compound & symmetry & method & remark & result \\
\hline
cubic ZnS(110)/Ba$_2$TiO$_4$(10-1) heterojunction & - & r²SCAN+rVV10 with HSE06 band edges & - & valence band offset ΔE$_v$ (positive if lower in Ba$_2$TiO$_4$) 0.839 eV; conduction band offset ΔE$_c$ (positive if lower in Ba$_2$TiO$_4$) -1.52 eV \\
Cd$_3$GeO$_5$ & P2$_1$, No. 4 & HSE & - & calculated minimum direct band gap 2.04 eV; calculated energy gap including spin-orbit interaction 2.03 eV \\
Fm-3m Pt(111) on Pnna SnWO4(010) & - & r²SCAN+rVV10 & - & closest atomic contact across the interface 2.61 angstrom; interfacial dipole shift 1.25 eV \\
Mg$_2$ZrIr$_2$ & P4$_1$2$_1$2, No. 92 & r²SCAN & - & mean atomic volume 17 Å3/atom \\
Bi$_4$Se$_3$(0001)/Li$_3$NbO$_4$(110) interface & - & r²SCAN+rVV10 & - & closest atomic contact across the interface 2.89 angstrom; interfacial dipole shift 0.235 eV \\
AlAs(100)/Sr$_2$Ge(001) interface & - & r²SCAN+rVV10 & - & work of separation (WoS) 1.27 J/m^2; closest atomic contact across the interface 2.45 angstrom; interfacial dipole shift 2.79 eV \\
Au(100)/Li$_3$Sb(100) interface & - & r²SCAN+rVV10 & this method failed a lab check: work of separation & work of separation (WoS) 1.85 J/m^2 \\
Pnma CaTiO3(100) on Fd-3m La2Zr2O7(110) & - & r²SCAN+rVV10 & - & work of separation (WoS) 1.01 J/m^2; closest atomic contact across the interface 2.03 angstrom; interfacial dipole shift 0.575 eV \\
Fm-3m CdF2(111) on P3121 AlPO4(0001) & - & r²SCAN+rVV10 with HSE06 band edges & - & valence band offset ΔE$_v$ (positive if lower in AlPO$_4$) -2.13 eV; conduction band offset ΔE$_c$ (positive if lower in AlPO$_4$) -4.75 eV \\
2L-As$_2$S$_3$ & - & r²SCAN+rVV10 & this method failed a lab check: work of separation & reversible work of separation per unit interface area 0.264 J/m^2 \\
Si$_{0.8125}$Ge$_{0.1875}$/Si$_{0.59375}$Ge$_{0.3125}$Sn$_{0.09375}$ on Si$_{0.75}$Ge$_{0.25}$(001) & - & HSE06 with spin–orbit coupling & - & conduction band offset ΔE$_c$ (positive if lower in Si$_{0.8125}$Ge$_{0.1875}$) 0.0924 eV; valence band offset ΔE$_v$ (positive if lower in Si$_{0.59375}$Ge$_{0.3125}$Sn$_{0.09375}$) -0.412 eV; calculated band gap E$_g$ of Si$_{0.8125}$Ge$_{0.1875}$ 1.01 eV; calculated band gap E$_g$ of Si$_{0.59375}$Ge$_{0.3125}$Sn$_{0.09375}$ 0.688 eV \\
monoclinic ZrO$_2$(110)/MgF$_2$(101) interface & - & r²SCAN+rVV10 & - & work of separation (WoS) 0.801 J/m^2; closest atomic contact across the interface 2.12 angstrom; interfacial dipole shift -1.02 eV \\
RbCl(100)/K$_2$S$_3$(010) interface & - & r²SCAN+rVV10 & - & work of separation (WoS) 0.321 J/m^2; closest atomic contact across the interface 3.19 angstrom; interfacial dipole shift 0.307 eV \\
LaSeF(10-10)/cubic ZnS(110) heterojunction & - & r²SCAN+rVV10 with HSE06 band edges & - & valence band offset ΔE$_v$ (positive if lower in ZnS) 0.440 eV; conduction band offset ΔE$_c$ (positive if lower in ZnS) -0.516 eV \\
In$_{0.4375}$Ga$_{0.5625}$Sb/In$_{0.3125}$Al$_{0.6875}$As$_{0.3125}$Sb$_{0.6875}$ on In$_{0.25}$Al$_{0.75}$Sb(001) & - & HSE06 with spin–orbit coupling & - & conduction band offset ΔE$_c$ (positive if lower in In$_{0.4375}$Ga$_{0.5625}$Sb) 0.471 eV; valence band offset ΔE$_v$ (positive if lower in In$_{0.3125}$Al$_{0.6875}$As$_{0.3125}$Sb$_{0.6875}$) 0.376 eV; calculated band gap E$_g$ of In$_{0.4375}$Ga$_{0.5625}$Sb 0.256 eV; calculated band gap E$_g$ of In$_{0.3125}$Al$_{0.6875}$As$_{0.3125}$Sb$_{0.6875}$ 1.10 eV \\
Fm-3m LiCl(100) on R-3m KLaO2(10-14) & - & r²SCAN+rVV10 with HSE06 band edges & - & valence band offset ΔE$_v$ (positive if lower in KLaO$_2$) -1.06 eV; conduction band offset ΔE$_c$ (positive if lower in KLaO$_2$) 1.70 eV \\
NbC(100)/Pt(100) interface & - & r²SCAN+rVV10 & - & work of separation (WoS) 3.46 J/m^2; closest atomic contact across the interface 2.14 angstrom; contact potential difference (CPD) -2.13 eV \\
MgAl₂O₄(111) deposited on LiCoO₂(0001), fit 3 & - & r²SCAN+rVV10 & - & work of separation (WoS) 3.60 J/m^2; closest atomic contact across the interface 1.71 angstrom; interfacial dipole shift 2.66 eV \\
Pd$_5$B$_2$(100)/AlSb(110) interface & - & r²SCAN+rVV10 & this method failed a lab check: work of separation & work of separation (WoS) 2.30 J/m^2 \\
Zn0.0625Cd0.9375Se/ZnTe on MgSe0.6875Te0.3125(001) & - & HSE06 with spin–orbit coupling & - & conduction band offset ΔE$_c$ (positive if lower in Zn$_{0.0625}$Cd$_{0.9375}$Se) 1.35 eV; valence band offset ΔE$_v$ (positive if lower in ZnTe) -0.779 eV; calculated band gap E$_g$ of Zn$_{0.0625}$Cd$_{0.9375}$Se 1.41 eV; calculated band gap E$_g$ of ZnTe 1.98 eV \\
HgTh$_6$Te$_5$ & P4/mmm, No. 123 & r²SCAN+rVV10 & - & formation energy per atom -1.1 eV/atom \\
P4/mbm Mo3B2(100) on Pnma SrHfO3(001) & - & r²SCAN+rVV10 & this method failed a lab check: work of separation & work of separation (WoS) 1.85 J/m^2 \\
LiH(100)/orthorhombic BaTiO$_3$(100) heterojunction & - & r²SCAN+rVV10 with HSE06 band edges & - & valence band offset ΔE$_v$ (positive if lower in BaTiO$_3$) 1.89 eV; conduction band offset ΔE$_c$ (positive if lower in BaTiO$_3$) 2.33 eV \\
Pm-3m PrCd(100) on Fm-3m NaCl(100), fit 2 & - & r²SCAN+rVV10 & - & closest atomic contact across the interface 3.15 angstrom; interfacial dipole shift 1.20 eV \\
Fm-3m CaS(100) on Pnma SrSnO3(010) & - & r²SCAN+rVV10 & - & work of separation (WoS) 2.06 J/m^2; closest atomic contact across the interface 2.40 angstrom; interfacial dipole shift 0.119 eV \\
V(110) coating on BeO(10−10) & - & r²SCAN+rVV10 with HSE06 band edges & - & barrier height Φ$_{Bn}$ 4.66 eV \\
LaSn$_3$(100)/MgO(100) & - & r²SCAN+rVV10 with HSE06 band edges & this method failed a lab check: a barrier's change between two metals on one substrate & barrier height Φ$_{Bn}$ 2.80 eV; barrier height Φ$_{Bp}$ 3.89 eV \\
AlB$_2$(10-11)/SnF$_4$(001) interface & - & r²SCAN+rVV10 & this method failed a lab check: work of separation & work of separation (WoS) 1.51 J/m^2 \\
ScGe(001)/hexagonal GaN(10-10) interface & - & r²SCAN+rVV10 & this method failed a lab check: work of separation & work of separation (WoS) 2.01 J/m^2 \\
1L-HfS$_3$/1L-HfSeS & - & r²SCAN+rVV10 with HSE06 band edges & this method failed a lab check: barrier for holes & valence band offset ΔE$_v$ (positive if lower in HfS$_3$) 0.439 eV \\
I4/mmm In(101) on Pbcm PbO(100) & - & r²SCAN+rVV10 & - & closest atomic contact across the interface 3.50 angstrom; interfacial dipole shift 0.413 eV \\
Pnnm PtGe2(010) on P21/c HfO2(11-1) & - & r²SCAN+rVV10 & this method failed a lab check: work of separation & work of separation (WoS) 0.907 J/m^2 \\